Q: What does HSE06 give for substitutional Si on the Hf site (SiHf) in monoclinic hafnium oxide [P21/c] (charge +1, spin 1/2, about C1 symmetry, nucleus: Hf with 7 O at 2.03 to 2.27 Å, 2.15 Å from the atom with the most spin) (remark: the isotropic part lacks core polarization)?
A: The principal ¹⁷⁷Hf hyperfine value (smallest in size) is -6.76 MHz, the principal ¹⁷⁷Hf hyperfine value (middle in size) is -8.49 MHz and the principal ¹⁷⁷Hf hyperfine value (largest in size) is -9.18 MHz.

Task: estimate the rev-vdW-DF2 result for the process MoO2(NH2)Br(a) → MoO2(HBr)(NH)(a) on a β-Mo2N(001) slab terminated by Mo/N (remark: this method puts whole depositions too far uphill).
Answer: reaction energy (each species adsorbed separately) 2.79 eV